DFT (r2SCAN) predicts that O_i near the SiO$_{2}$/4H-SiC(11$\bar{2}$0) interface (0.0 Å into the amorphous SiO2 from interface 1, bonded to 3 Si at charge +2, bonded to 2 Si at charge -2) (remark: one site in one model; includes a wider rearrangement of the stack; the defect moves or rebonds away from this site; its depth differs with its charge; the same calculation in HSE06 missed its lab check) has a transition level above valence band of 4H-SiC (+2/0) of 0.70 eV.